Computed values

Within r2SCAN+rVV10, Bi$_5$O$_7$F [P-1, #2] is found to have a mean net atomic charge of Bi from Bader analysis of 1.90 e, a mean net atomic charge of O from Bader analysis of -1.24 e and a mean net atomic charge of F from Bader analysis of -0.83 e.

Within HSE06, CaCoCl$_4$ [Cmcm, #63] is found to have a largest magnitude of the magnetisation integrated over one Co-centred atomic sphere of 2.61 μB.

Within r2SCAN+U, Na$_3$Cr$_3$MoO$_8$ [C2/m, #12] is found to have a shortest Cr–O distance of 2.00 Å, a shortest Mo–O distance of 2.01 Å and a shortest Na–O distance of 2.38 Å.

Nb$_2$V$_4$Au$_3$C$_3$ [C2/c, #15] was studied in r2SCAN, where its shortest V–C distance equals 2.02 Å, its shortest Nb–C distance equals 2.16 Å and its shortest V–Au distance equals 2.81 Å.